DFT results

At the r2SCAN+rVV10 level, trigonal Hf3Te5 (#147) shows a volumetric mass density of 8.45 g cm⁻³, an E_compound − E_competing phases of 6 meV/atom, a cohesive energy of 5.01 eV atom⁻¹ and a total DOS at the Fermi energy of 0.32 per eV per atom.
At the r2SCAN level, ScMoN2 (P-4m2) shows a formation energy per atom of -1.35 eV atom⁻¹.
According to r2SCAN+U, orthorhombic Mn2HfV2O6 (#62) has a theoretical smallest direct band-gap energy E_g,dir of 2.10 eV.
At the r2SCAN level, Ge2N (P21) shows a magnetic moment per atom of 0.00 μB/atom.
At the r2SCAN+rVV10 level, Na2Si2O5·10H2O (C2) shows a volume of 8.0 Å3/atom.
According to r2SCAN, rhombohedral NaAl(CO3)2 (#148) has a volume of 9.7 Å3/atom.
According to r2SCAN, monoclinic YHfGe2N5 (#14) has a theoretical bandgap of 1.58 eV.
According to r2SCAN, tetragonal VMnH4 (#141) has a shear modulus of 57 GPa and a Young's modulus (Y) of 145 GPa.
According to r2SCAN, triclinic YGe3N3 (#1) has a formation energy per atom of -0.55 eV atom⁻¹.
At the r2SCAN level, the (10-14) face of rhombohedral CsIO3 (#160) shows a surface energy γ of 0.28 J/m^2.
At the r2SCAN level, V2ZnSi3 (C2) (remark: the magnetic order is undecided) shows a largest local moment of 0.37 μB, a saturation magnetic polarisation J_s of 0.00 T, a magnitude of the spin polarization at the Fermi level of 0.00 % and a magnetic energy difference ΔE = E_other − E_FM (lowest-energy other order) of -1 meV per magnetic atom.
At the r2SCAN level, monoclinic CrNiSi2 (#12) shows a formation energy per atom of -0.28 eV atom⁻¹.
According to r2SCAN+rVV10, ZrCO4 (I-42m) has a theoretical smallest direct band-gap energy E_g,dir of 3.17 eV.
At the r2SCAN level, the (100) face of triclinic Ge3MoO9 (#1) shows a surface energy γ of 0.50 J/m^2.
According to r2SCAN, monoclinic LiCu2BP2O8(OH)2 (#15) has a bulk modulus B_0 of 67 GPa.
At the the RPA on the spins' coupling (on r2SCAN+U's orbitals) level, orthorhombic RbFeO2 (#33) shows a FM stabilisation energy in the random-phase approximation (RPA) of -332 meV per magnetic atom and an exchange coupling J through a single anion (RPA) of -82.9 meV.
At the r2SCAN+rVV10 level, monoclinic La2BiS5 (#14) shows a theoretical smallest direct band-gap energy E_g,dir of 0.83 eV.
According to r2SCAN, triclinic Tl2MoO6 (#2) has a volumetric mass density of 8.38 g cm⁻³, an E_compound − E_competing phases of -9 meV/atom and a cohesive energy of 4.35 eV atom⁻¹.
According to r2SCAN+D4, rhombohedral Cd2ZnBiSb (#160) has a volumetric mass density of 6.80 g cm⁻³, an E_compound − E_competing phases of 72 meV/atom and a total DOS at the Fermi energy of 0.15 per eV per atom.
According to r2SCAN+rVV10, the (010) surface of CdBr2Cl3 (P-1) (remark: may be polar) has a surface energy γ of 0.15 J/m^2.
According to r2SCAN+U+rVV10, ilmenite-type CuVO3 (#148) has a bulk modulus B_0 of 157 GPa.
At the r2SCAN+rVV10 level, orthorhombic NbCo2As3 (#62) shows a volumetric mass density of 8.18 g cm⁻³ and a total DOS at the Fermi energy of 0.64 per eV per atom.
According to r2SCAN+U, triclinic HoCdMnScO6 (#2) has a volumetric mass density of 7.00 g cm⁻³ and an E_compound − E_competing phases of 30 meV/atom.
According to r2SCAN+U, monoclinic SrGdMnRhO6 (#4) has a volumetric mass density of 7.19 g cm⁻³ and an E_compound − E_competing phases of 32 meV/atom.
At the r2SCAN level, Ru3O4 (Pmn21) shows a volumetric mass density of 7.85 g cm⁻³, an E_compound − E_competing phases of 91 meV/atom, a cohesive energy of 5.25 eV atom⁻¹ and a total DOS at the Fermi energy of 0.52 per eV per atom.
At the r2SCAN level, monoclinic MnFe3B8 (#6) (remark: the magnetic order is undecided) shows a magnetic moment per atom of 0.08 μB/atom.
According to r2SCAN, GeIrO3 (R-3) has a volume of 14.7 Å3/atom.
According to a study of an altermagnet's splitting in HSE06 (with r2SCAN+U's k-mesh correction), tetragonal Co2O(PO4) (#91) (remark: from a coarse k-mesh) has an average altermagnetic splitting ⟨ΔE⟩ from HSE06 of 0.082 eV.
According to r2SCAN, the (210) face of orthorhombic MnPd2Zn (#51) has an electron work function of 4.51 eV.
At the r2SCAN level, tetragonal SrGa2Sn3 (#131) shows a magnetic moment per atom of 0.00 μB/atom.
At the r2SCAN level, monoclinic MgCoC (#10) (remark: the magnetic order is undecided) shows a magnetic moment per atom of 0.60 μB/atom.
At the r2SCAN+U level, Li7Mn9Rh7O32 (P1) shows a theoretical smallest direct band-gap energy E_g,dir of 0.91 eV.